DFT results

| formula | space group | case | theory | remark | result |
|---|---|---|---|---|---|
| La2PbCl2 | P-3m1 | - | r²SCAN+D3(BJ) | - | unit-cell parameter a 4.701 Å; c-axis lattice parameter 8.043 Å |
| CoCrV$_{2}$ | P4/mmm, #123 | - | DFT-r2SCAN | doubtful | unit-cell parameter a 2.908 Å; c-axis lattice parameter 5.719 Å; mass density 7.304 g/cm³; ⟨d$_{NN}$⟩ 2.500 Å; average bond length from V to its 14 closest atoms 2.671 Å |
| tetragonal IrV | - | Sb on the Ir site, 1/16 substitution | DFT-r2SCAN | - | unit-cell parameter a 2.732 Å; c-axis lattice parameter 3.706 Å; average distance from the dopant site to its 12 nearest neighbors 2.788 Å; ΔV$_{atom}$/V$_{atom}$ 1.340 % |
| chalcopyrite P$_{2}$SnZn | I$\bar{4}$2d, #122 | Er on the Sn site, 1/8 substitution | DFT-PBEsol | - | unit-cell parameter a 5.604 Å; c-axis lattice parameter 11.46 Å; average distance from the dopant site to its 4 nearest neighbors 2.666 Å; ΔV$_{atom}$/V$_{atom}$ 0.965 % |